Relaxed structures from a DFT study of Mg on Ga's site at the Sb core of the 30° Shockley partial in GaSb (F-43m)

They can include metastable forms and reference structures, such as a clean host or a free molecule. Learned potentials proposed many of the starting structures, and made any amorphous part.

The defect in the dipole's cell (Ga287MgSb288), relaxed in r2SCAN:
576
Lattice="23.1983 -21.2788 1.0439 21.9976 21.2788 -0.9209 0 0 17.3492" pbc="T T T"
Sb 13.515 10.178 -0.387
Ga 31.075 11.07 -0.315
Sb 18.605 6.638 -0.199
Sb 26.129 6.625 -0.166
Ga 21.113 7.51 -0.166
Ga 28.625 7.505 -0.223
Sb 21.083 10.165 -0.18
Sb 28.593 10.156 -0.231
Ga 23.588 11.041 -0.176
Ga 16.039 11.051 -0.25
Sb 16.068 13.717 -0.22
Ga 26.082 14.574 -0.172
Sb 23.708 3.087 -0.078
Ga 18.67 3.985 -0.127
Ga 26.201 3.972 -0.105
Sb 23.584 13.694 -0.139
Ga 18.59 14.594 -0.148
Sb 26.102 17.22 -0.094
Sb 18.657 17.254 -0.057
Ga 16.488 0.454 0.035
Ga 21.179 18.153 -0.032
Sb 14.057 -0.478 0.108
Ga 23.828 0.433 0.052
Ga 14.031 -3.14 0.289
Ga 29.066 -3.095 0.266
Sb 31.693 -7.5 0.435
Sb 34.227 -3.876 0.434
Ga 11.613 -6.839 0.482
Ga 34.21 -6.562 0.535
Sb 11.63 -4.232 0.482
Sb 9.077 -7.578 0.637
Ga 6.583 -3.161 0.727
Ga 36.772 -3.037 0.929
Sb 6.647 -0.532 0.89
Ga 4.244 0.446 1.022
Sb 44.592 -0.459 1.183
Ga 42.119 0.446 1.252
Sb 4.603 3.096 1.324
Sb 36.934 -0.393 1.413
Ga 7.169 3.984 1.45
Sb 7.187 6.652 1.49
Ga 37.32 4.054 1.626
Sb 37.359 6.693 1.661
Ga 9.723 7.506 1.698
Sb 34.835 3.217 1.829
Ga 32.364 7.565 1.799
Sb 32.343 10.203 1.823
Ga 12.258 11.103 1.753
Sb 10.411 -0.667 1.889
Sb 12.357 3.031 1.85
Ga 14.852 3.975 1.948
Sb 14.812 6.638 1.865
Sb 29.889 6.636 1.936
Sb 17.311 10.178 1.933
Ga 27.343 11.045 1.946
Ga 29.949 3.98 2.006
Sb 22.373 6.627 2.013
Ga 17.327 7.517 1.954
Ga 24.875 7.507 2.004
Sb 24.844 10.161 1.99
Ga 19.825 11.053 1.985
Sb 19.839 13.713 2.025
Sb 27.338 13.696 1.978
Ga 22.348 14.597 2.041
Sb 32.52 -0.436 2.132
Sb 19.94 3.093 2.067
Sb 27.464 3.089 2.066
Ga 22.442 3.972 2.078
Sb 22.402 17.255 2.131
Ga 24.91 18.155 2.107
Sb 25.132 -0.452 2.211
Ga 12.759 0.402 2.214
Ga 20.094 0.443 2.24
Ga 27.624 0.436 2.169
Sb 17.608 -0.445 2.281
Sb 20.267 -18.167 2.387
Ga 22.773 -17.269 2.355
Sb 22.841 -14.612 2.437
Ga 22.833 -6.641 2.442
Sb 22.77 -3.985 2.37
Ga 17.749 -3.1 2.39
Ga 25.273 -3.105 2.376
Ga 17.853 -13.708 2.498
Ga 25.355 -13.73 2.452
Sb 17.857 -11.058 2.522
Sb 25.375 -11.069 2.479
Ga 20.356 -10.176 2.477
Ga 27.889 -10.184 2.527
Sb 20.331 -7.522 2.456
Sb 27.879 -7.524 2.497
Ga 15.311 -6.656 2.53
Sb 15.267 -4.002 2.472
Sb 30.353 -3.978 2.479
Ga 32.863 -3.053 2.531
Ga 30.395 -6.638 2.578
Ga 10.342 -3.227 2.564
Sb 32.945 -11.092 2.687
Ga 12.852 -10.218 2.659
Sb 12.833 -7.578 2.684
Sb 35.477 -7.497 2.739
Ga 34.809 0.705 2.665
Ga 7.829 -6.675 2.821
Sb 7.832 -4.033 2.877
Ga 38.01 -6.652 2.981
Mg 8.122 0.482 3.018
Sb 38.065 -3.991 3.071
Ga 40.612 -3.127 3.164
Sb 3.066 -0.456 3.217
Ga 0.592 0.45 3.283
Sb 40.886 -0.472 3.404
Ga 38.42 0.393 3.511
Sb 8.474 3.154 3.636
Sb 38.542 3.084 3.738
Ga 36.115 7.559 3.848
Ga 11.002 3.949 3.926
Sb 11.026 6.623 3.899
Ga 33.63 4.17 3.989
Sb 33.593 6.777 3.98
Ga 13.533 7.533 4.007
Sb 13.529 10.204 3.951
Ga 31.094 11.061 4.015
Sb 18.595 6.63 4.14
Ga 28.636 7.519 4.11
Sb 28.599 10.17 4.104
Ga 16.047 11.074 4.09
Sb 16.064 13.738 4.123
Sb 16.145 3.094 4.161
Sb 31.211 3.091 4.159
Ga 18.659 3.973 4.215
Ga 26.204 3.971 4.23
Sb 26.141 6.627 4.168
Ga 21.106 7.508 4.174
Sb 21.083 10.165 4.156
Ga 23.59 11.047 4.161
Sb 23.599 13.704 4.197
Ga 18.586 14.602 4.197
Ga 26.102 14.59 4.164
Sb 26.147 17.244 4.246
Ga 31.278 0.41 4.311
Sb 23.713 3.089 4.256
Sb 18.641 17.26 4.296
Ga 21.159 18.155 4.314
Sb 28.807 -0.454 4.392
Sb 21.393 -0.449 4.394
Ga 16.284 0.447 4.421
Ga 23.879 0.437 4.372
Sb 24.009 -18.164 4.517
Ga 26.539 -17.277 4.532
Ga 21.508 -3.102 4.528
Sb 13.787 -0.475 4.524
Ga 19.025 -17.273 4.573
Sb 19.09 -14.615 4.648
Sb 26.607 -14.614 4.622
Ga 21.591 -13.725 4.612
Sb 21.605 -11.067 4.642
Ga 24.112 -10.184 4.643
Sb 24.092 -7.527 4.621
Ga 19.077 -6.643 4.625
Sb 19.017 -3.99 4.556
Sb 26.544 -3.992 4.568
Ga 13.999 -3.122 4.636
Ga 29.051 -3.099 4.61
Ga 29.129 -13.722 4.692
Sb 29.159 -11.056 4.71
Ga 16.608 -10.18 4.7
Sb 16.583 -7.531 4.684
Ga 26.602 -6.648 4.65
Sb 14.122 -11.087 4.793
Ga 31.686 -10.177 4.83
Sb 31.699 -7.499 4.772
Ga 11.542 -6.637 4.834
Sb 11.507 -3.967 4.827
Sb 34.247 -3.879 4.769
Ga 34.22 -6.564 4.87
Sb 9.07 -7.57 4.966
Ga 6.643 -3.116 5.122
Ga 36.816 -3.081 5.246
Ga 34.898 0.699 5.177
Sb 6.845 -0.473 5.282
Ga 4.386 0.444 5.385
Sb 44.514 -0.455 5.553
Ga 42.035 0.448 5.637
Sb 4.609 3.112 5.649
Sb 37.181 -0.464 5.695
Ga 7.145 4.043 5.728
Sb 7.184 6.691 5.841
Ga 37.347 4.058 5.92
Sb 37.37 6.695 5.993
Ga 9.729 7.511 6.029
Sb 34.877 3.196 6.078
Ga 12.258 11.107 6.093
Sb 12.315 3.045 6.183
Sb 14.8 6.625 6.206
Ga 32.357 7.576 6.182
Sb 32.341 10.211 6.179
Ga 14.84 3.955 6.296
Ga 29.941 3.985 6.305
Sb 22.375 6.626 6.347
Sb 29.882 6.64 6.274
Ga 17.319 7.508 6.294
Ga 24.877 7.503 6.335
Sb 17.308 10.171 6.267
Sb 24.84 10.157 6.325
Ga 19.824 11.047 6.323
Ga 27.34 11.034 6.286
Sb 27.326 13.683 6.322
Sb 32.747 -0.379 6.413
Sb 19.946 3.093 6.401
Sb 27.457 3.089 6.406
Ga 22.445 3.972 6.413
Sb 19.843 13.706 6.358
Ga 22.352 14.594 6.374
Ga 24.912 18.157 6.43
Ga 20.12 0.442 6.535
Sb 22.406 17.252 6.46
Sb 17.641 -0.453 6.55
Sb 25.097 -0.456 6.576
Ga 27.575 0.435 6.551
Sb 20.252 -18.166 6.73
Ga 22.762 -17.267 6.694
Sb 22.768 -3.988 6.712
Ga 17.752 -3.106 6.713
Ga 25.269 -3.108 6.716
Ga 12.544 0.43 6.737
Sb 22.836 -14.609 6.776
Ga 17.861 -13.706 6.829
Ga 25.349 -13.721 6.787
Sb 25.376 -11.061 6.816
Ga 20.358 -10.176 6.816
Sb 20.33 -7.522 6.798
Sb 27.889 -7.513 6.834
Ga 22.831 -6.643 6.784
Sb 15.272 -4.011 6.789
Sb 30.377 -3.956 6.81
Sb 17.86 -11.056 6.86
Ga 27.892 -10.175 6.867
Sb 12.836 -7.579 6.944
Ga 15.32 -6.664 6.855
Ga 30.409 -6.622 6.911
Ga 32.892 -3.015 6.853
Sb 32.947 -11.088 7.028
Ga 12.851 -10.22 6.957
Sb 35.473 -7.494 7.083
Ga 10.298 -3.244 7.115
Ga 7.822 -6.726 7.165
Ga 38.002 -6.647 7.334
Sb 7.815 -4.091 7.251
Sb 38.045 -3.983 7.441
Ga 40.587 -3.113 7.517
Sb 3.066 -0.45 7.507
Ga 7.877 0.47 7.528
Ga 0.605 0.461 7.583
Sb 10.258 -0.651 7.741
Sb 40.767 -0.45 7.8
Ga 38.279 0.482 7.948
Sb 8.378 3.086 7.908
Sb 38.514 3.14 8.089
Sb 10.982 6.58 8.24
Ga 36.114 7.563 8.18
Ga 10.964 3.889 8.275
Ga 33.645 4.007 8.299
Sb 33.63 6.662 8.302
Ga 13.505 7.501 8.344
Sb 13.515 10.18 8.288
Sb 28.593 10.155 8.443
Ga 16.039 11.052 8.425
Ga 31.078 11.062 8.357
Sb 16.168 3.089 8.495
Sb 31.178 3.12 8.484
Ga 18.669 3.983 8.548
Sb 18.604 6.638 8.477
Sb 26.13 6.624 8.508
Ga 21.114 7.512 8.51
Ga 28.625 7.504 8.451
Sb 21.085 10.168 8.495
Ga 23.592 11.047 8.499
Sb 16.067 13.718 8.455
Sb 23.593 13.704 8.537
Ga 18.589 14.595 8.528
Ga 26.093 14.59 8.503
Ga 31.406 0.477 8.555
Sb 23.708 3.085 8.595
Ga 26.202 3.971 8.568
Sb 26.119 17.246 8.585
Sb 18.654 17.254 8.62
Ga 21.175 18.153 8.645
Sb 21.341 -0.45 8.742
Sb 28.914 -0.445 8.688
Ga 16.45 0.449 8.721
Ga 23.829 0.432 8.725
Sb 24.013 -18.156 8.848
Sb 14.003 -0.479 8.799
Ga 19.021 -17.269 8.919
Ga 26.54 -17.261 8.855
Sb 19.003 -3.988 8.894
Sb 26.556 -3.984 8.903
Ga 21.497 -3.103 8.866
Ga 29.067 -3.095 8.941
Sb 19.085 -14.611 8.989
Sb 26.605 -14.602 8.956
Ga 21.588 -13.725 8.952
Ga 29.125 -13.707 9.04
Sb 21.609 -11.066 8.98
Ga 16.598 -10.187 9.037
Ga 24.116 -10.183 8.982
Sb 16.569 -7.535 9.024
Sb 24.101 -7.525 8.957
Ga 19.064 -6.643 8.964
Ga 26.611 -6.642 8.986
Ga 14.032 -3.142 8.965
Sb 14.1 -11.067 9.125
Sb 29.156 -11.046 9.056
Sb 31.693 -7.496 9.113
Sb 34.227 -3.875 9.11
Ga 31.684 -10.174 9.169
Ga 11.61 -6.822 9.162
Ga 34.211 -6.56 9.212
Sb 11.621 -4.209 9.158
Sb 9.081 -7.587 9.307
Ga 6.611 -3.132 9.44
Ga 36.772 -3.036 9.604
Sb 6.641 -0.457 9.65
Ga 4.205 0.479 9.735
Sb 44.577 -0.458 9.87
Ga 42.108 0.448 9.933
Sb 4.568 3.122 9.992
Sb 36.932 -0.391 10.085
Ga 7.127 3.988 10.072
Sb 7.179 6.653 10.171
Ga 37.321 4.054 10.299
Sb 37.359 6.691 10.333
Ga 9.717 7.5 10.373
Ga 12.255 11.097 10.43
Sb 12.356 3.045 10.507
Sb 34.834 3.219 10.504
Sb 14.809 6.635 10.538
Ga 32.366 7.559 10.471
Sb 32.347 10.195 10.494
Ga 14.862 3.973 10.623
Sb 29.889 6.633 10.609
Ga 17.326 7.515 10.63
Sb 17.309 10.175 10.607
Ga 27.341 11.037 10.62
Sb 10.36 -0.675 10.671
Sb 19.942 3.092 10.74
Sb 27.464 3.088 10.74
Ga 29.95 3.979 10.68
Sb 22.373 6.626 10.688
Ga 24.875 7.504 10.678
Sb 24.842 10.158 10.664
Ga 19.824 11.052 10.661
Sb 19.838 13.712 10.7
Sb 27.332 13.688 10.653
Ga 22.349 14.596 10.716
Sb 32.519 -0.435 10.807
Ga 27.626 0.435 10.841
Ga 22.443 3.971 10.751
Sb 22.4 17.254 10.807
Ga 24.908 18.153 10.782
Sb 17.609 -0.45 10.948
Sb 25.135 -0.453 10.882
Ga 12.731 0.436 10.92
Ga 20.096 0.442 10.909
Ga 22.769 -17.265 11.03
Sb 22.772 -3.987 11.043
Ga 25.274 -3.105 11.049
Sb 20.264 -18.166 11.064
Sb 22.837 -14.609 11.114
Ga 25.35 -13.725 11.128
Ga 20.357 -10.178 11.15
Sb 20.333 -7.524 11.129
Ga 22.834 -6.643 11.116
Sb 15.272 -4.008 11.143
Ga 17.753 -3.104 11.062
Ga 17.854 -13.71 11.172
Sb 17.858 -11.06 11.195
Sb 25.373 -11.065 11.157
Ga 27.885 -10.177 11.212
Sb 27.877 -7.519 11.177
Ga 15.317 -6.662 11.202
Sb 30.353 -3.977 11.155
Ga 32.862 -3.052 11.207
Ga 12.854 -10.225 11.327
Ga 30.394 -6.636 11.256
Ga 10.336 -3.266 11.271
Ga 34.808 0.706 11.34
Sb 32.941 -11.097 11.365
Sb 12.839 -7.584 11.351
Sb 35.475 -7.501 11.415
Ga 7.829 -6.719 11.493
Sb 7.841 -4.078 11.552
Ga 38.007 -6.655 11.656
Sb 38.061 -3.993 11.747
Ga 8.112 0.45 11.685
Ga 40.607 -3.128 11.84
Sb 3.039 -0.458 11.906
Ga 0.569 0.455 11.97
Sb 40.875 -0.473 12.081
Ga 38.412 0.394 12.187
Sb 8.432 3.066 12.23
Sb 38.541 3.085 12.414
Ga 36.116 7.556 12.521
Ga 11.001 3.879 12.607
Sb 10.994 6.572 12.574
Sb 13.515 10.178 12.626
Ga 33.629 4.17 12.664
Sb 33.593 6.777 12.655
Ga 13.512 7.498 12.682
Ga 31.099 11.044 12.687
Sb 16.15 3.09 12.834
Sb 31.211 3.092 12.834
Sb 18.596 6.63 12.815
Sb 26.142 6.625 12.842
Ga 21.107 7.508 12.848
Ga 28.636 7.516 12.784
Sb 21.085 10.166 12.831
Sb 28.6 10.165 12.778
Ga 23.592 11.049 12.836
Ga 16.036 11.059 12.764
Sb 16.056 13.726 12.797
Ga 26.108 14.594 12.84
Sb 23.714 3.088 12.93
Ga 18.663 3.973 12.888
Ga 26.205 3.97 12.904
Sb 23.603 13.707 12.872
Ga 18.579 14.595 12.871
Sb 26.157 17.253 12.918
Ga 23.884 0.437 13.043
Ga 31.277 0.411 12.986
Sb 18.634 17.254 12.969
Ga 21.152 18.151 12.987
Sb 21.4 -0.45 13.061
Sb 28.806 -0.453 13.067
Ga 16.299 0.443 13.089
Sb 24.002 -18.16 13.195
Ga 26.528 -17.266 13.215
Sb 19.02 -3.992 13.229
Sb 26.543 -3.989 13.244
Ga 21.511 -3.103 13.201
Sb 13.803 -0.481 13.194
Ga 19.024 -17.271 13.25
Sb 19.087 -14.613 13.325
Sb 26.6 -14.607 13.302
Ga 21.588 -13.724 13.29
Sb 21.603 -11.065 13.319
Ga 24.11 -10.184 13.321
Sb 24.091 -7.526 13.298
Ga 19.079 -6.646 13.298
Ga 26.599 -6.644 13.328
Ga 14.011 -3.131 13.307
Ga 29.05 -3.097 13.285
Ga 29.127 -13.73 13.376
Sb 29.159 -11.062 13.39
Ga 16.61 -10.183 13.373
Sb 16.586 -7.534 13.358
Sb 31.698 -7.502 13.448
Sb 34.245 -3.88 13.444
Sb 14.124 -11.091 13.463
Ga 31.684 -10.18 13.508
Ga 11.554 -6.664 13.505
Ga 34.218 -6.566 13.545
Sb 11.527 -3.999 13.51
Sb 9.079 -7.591 13.638
Ga 6.672 -3.149 13.768
Ga 36.814 -3.082 13.921
Sb 6.918 -0.485 13.88
Ga 34.895 0.7 13.853
Ga 4.418 0.442 14.022
Sb 44.492 -0.459 14.229
Ga 42.019 0.45 14.313
Sb 4.603 3.103 14.322
Sb 37.177 -0.464 14.372
Ga 7.152 3.964 14.411
Sb 7.195 6.635 14.499
Ga 37.346 4.06 14.596
Sb 37.368 6.697 14.67
Ga 9.726 7.492 14.709
Sb 34.876 3.197 14.754
Ga 12.254 11.097 14.767
Sb 12.323 3.023 14.868
Sb 14.797 6.618 14.882
Sb 29.882 6.64 14.949
Ga 32.356 7.575 14.859
Sb 17.305 10.167 14.941
Sb 32.341 10.21 14.858
Ga 14.845 3.95 14.969
Ga 29.94 3.985 14.98
Sb 22.376 6.626 15.022
Ga 17.317 7.505 14.967
Ga 24.877 7.502 15.009
Sb 24.84 10.155 15
Ga 19.822 11.045 14.996
Ga 27.339 11.03 14.959
Sb 19.841 13.704 15.031
Sb 27.326 13.678 14.996
Ga 22.351 14.593 15.047
Sb 32.744 -0.379 15.088
Sb 19.948 3.093 15.075
Sb 27.457 3.09 15.081
Ga 22.447 3.972 15.087
Sb 22.406 17.25 15.129
Ga 24.912 18.156 15.103
Sb 17.663 -0.454 15.214
Ga 20.137 0.443 15.202
Ga 27.574 0.436 15.226
Sb 25.095 -0.454 15.252
Sb 20.251 -18.165 15.407
Ga 22.762 -17.266 15.376
Sb 22.766 -3.987 15.388
Ga 17.757 -3.108 15.386
Ga 25.267 -3.105 15.392
Ga 12.582 0.411 15.407
Sb 22.833 -14.609 15.453
Ga 17.859 -13.704 15.506
Ga 25.347 -13.722 15.47
Sb 17.858 -11.055 15.537
Sb 25.375 -11.062 15.493
Ga 20.356 -10.175 15.493
Ga 27.891 -10.175 15.543
Sb 20.328 -7.521 15.475
Sb 27.888 -7.513 15.509
Ga 15.324 -6.666 15.528
Ga 22.829 -6.642 15.46
Sb 15.278 -4.014 15.466
Sb 30.376 -3.955 15.484
Ga 32.891 -3.014 15.528
Ga 12.855 -10.232 15.63
Sb 12.845 -7.595 15.618
Ga 30.407 -6.621 15.586
Sb 32.944 -11.103 15.701
Sb 35.47 -7.501 15.757
Ga 7.826 -6.742 15.828
Ga 10.314 -3.282 15.784
Sb 7.824 -4.113 15.913
Ga 37.999 -6.652 16.008
Sb 38.043 -3.987 16.115
Ga 40.585 -3.116 16.191
Sb 3.08 -0.453 16.152
Ga 7.93 0.438 16.174
Ga 0.615 0.457 16.235
Sb 10.311 -0.689 16.358
Sb 40.761 -0.452 16.477
Ga 38.276 0.483 16.624
Sb 8.397 3.058 16.606
Sb 38.512 3.141 16.765
Sb 10.985 6.568 16.918
Ga 36.113 7.565 16.858
Ga 10.98 3.873 16.966
Ga 33.644 4.008 16.976
Sb 33.628 6.664 16.981
Ga 13.505 7.498 17.021
Ga 31.405 0.478 17.231
Sb 16.17 3.091 17.172
Sb 31.177 3.121 17.16
Sb 21.34 -0.448 17.42
Sb 28.912 -0.445 17.364
Sb 24.021 -18.162 17.524
Ga 21.496 -3.101 17.541
Ga 19.02 -17.268 17.595
Ga 26.554 -17.278 17.552
Sb 26.611 -14.615 17.63
Ga 21.587 -13.724 17.63
Sb 24.099 -7.523 17.633
Ga 19.062 -6.641 17.64
Sb 19.002 -3.986 17.572
Sb 26.554 -3.983 17.578
Sb 19.084 -14.61 17.665
Ga 29.135 -13.733 17.703
Sb 21.608 -11.065 17.656
Sb 29.16 -11.064 17.72
Ga 16.596 -10.184 17.714
Ga 24.115 -10.182 17.658
Sb 16.567 -7.532 17.702
Ga 26.609 -6.641 17.661
Sb 14.098 -11.066 17.806
Ga 31.684 -10.178 17.84
